Calculated properties

Ru(0001) surface, no adsorbates or surface termination groups, reaction Ti(NMe2)4 → Ti(NMe2)3* + NMe2* (dissociative adsorption), 1.01 nm² supercell by r2SCAN+rVV10 -> TS bond length of the Ti–N bond that is cleaved 2.51 Å, lower bound on the imaginary vibrational wavenumber of the transition state 210 cm⁻¹
molybdenum (110) surface with half a monolayer of oxygen adsorbed in three-fold hollows in a (2×1) pattern, reaction Ti(NMe2)4 → Ti(NMe2)3* + NMe2* (dissociative adsorption), 1.12 nm² supercell by r2SCAN+rVV10 -> TS bond length of the Ti–N bond that is cleaved 2.29 Å, lower bound on the imaginary vibrational wavenumber of the transition state 38 cm⁻¹